First-principles data

Cs2TlAs (Amm2), (010) surface, 8.4 Å film; PBEsol; ionization potential 2.52 eV
orthorhombic ordered Cd0.5Hg0.5S0.5Se0.5 (Pmn21), (1 0 0) facet, 10.6 Å slab; TPSS; ionization potential 5.66 eV
monoclinic KAg3Te2 (C2/m), (1 1 0) facet, 13.0 Å slab; HSE06; ionization potential 4.61 eV
orthorhombic La3Mn2N5 (Immm), (0 1 0) facet, 3.7 Å slab; HSE06 (remark: not the ground state; doubtful); ionization potential 3.28 eV
γ-InSe (R3m), sheet, 2 layers; PBEsol+D3(BJ); ionization potential 5.66 eV
monoclinic MnCoO4 (C2/m), two-dimensional structure, 3 monolayers; r2SCAN; ionization potential 8.15 eV
tetragonal SrLa2S2F4 (I4/mmm), (1 0 0) facet, 6.0 Å slab; r2SCAN; ionization potential 4.54 eV
ScGaO3 (P63/mmc), (10-10) surface, 5.7 Å film; PBEsol; ionization potential 5.79 eV
rhombohedral MgTiN2 (R-3m), (11-20) facet, 13.5 Å slab; HSE06; ionization potential 4.54 eV
CsNaCd2Sb2 (P-3m1), (11-20) surface, 7.3 Å film; r2SCAN; ionization potential 3.68 eV
trigonal ZnBi2O6 (P-31m), (11-20) facet, 8.2 Å slab; HSE06; ionization potential 8.93 eV
tetragonal LaBiO2Te (I4mm), (1 0 0) facet, 4.0 Å slab; PBEsol; ionization potential 4.52 eV